Simulation summary

formula  case  theory  remark  result
Ni impurity at the fcc Cu Σ9 (114)[1-10] symmetric tilt GB  number of solute atoms per unit GB area = 0.92 nm⁻²  PBEsol  the same calculation in r2SCAN missed its lab check; a lower structure may exist; the solute's site lies off the boundary plane  solute segregation energy from its most stable site in bulk Cu to the most favourable segregation site (negative for exothermic segregation) 0.01 eV
H diffusion along the coincidence interface of Cu(111) with C-terminated 3C-SiC(-1-1-1)  commensurate 13:9 interface supercell, rotated 13.9°, SiC strained -1.4%/-1.4%  r2SCAN  this method missed its lab check; an idealized interface  segregation energy relative to the most stable site in bulk Cu (negative = favourable) -0.48 eV
Mn transport along the coincidence interface of Cu(111) with TaN(0001) of WC type, N-terminated  commensurate 4:3 interface supercell, rotated 30°, TaN strained -0.6%/-0.6%  PBEsol  the same calculation in r2SCAN missed its lab check; an idealized interface  segregation energy relative to the most stable site in bulk Cu (negative = favourable) -1.01 eV
Mn diffusion along the coincidence interface of Cu(111) with Al-terminated wurtzite AlN(0001)  commensurate 13:9 interface supercell, rotated 13.9°, AlN strained -2.2%/-2.2%  RPBE  the same calculation in r2SCAN missed its lab check; an idealized interface  segregation energy relative to the most stable site in bulk Cu (negative = favourable) -0.07 eV
Si diffusion along the coincidence interface of Cu(111) with bcc Ta(110)  heterointerface cell of 14:10 surface cells at 10.2°, Ta lattice strained to fit by 3.1% and -2.7%  PBEsol  the same calculation in r2SCAN missed its lab check; an idealized interface  segregation energy relative to the most stable site in bulk Cu (negative = favourable) -0.32 eV
Pd diffusion along the coincidence interface of Cu(111) with Ru(0001)  heterointerface cell of 13:12 surface cells at 16.1°, Ru lattice strained to fit by -2.7% and -2.7%  PBEsol  the same calculation in r2SCAN missed its lab check; an idealized interface  segregation energy relative to the most stable site in bulk Cu (negative = favourable) 0.02 eV